First-principles data

[r2SCAN+rVV10] lead tin telluride Pb3SnTe4 (P4/mmm, #123), (001)-oriented surface, terminated by PbTe over PbTe and SnTe and, on the other side, terminated by PbTe over SnTe: average surface energy of the two slab faces = 0.34 J/m2, mean direction-averaged surface stress (tensile positive) = 0.1 N/m
[DFT (r2SCAN)] strontium phosphide Sr3P14 (P21/c, #14), neutral P monovacancy (V_P), site 4e at 0.39 0.68 0.55, P-rich: E_f = 1.36 eV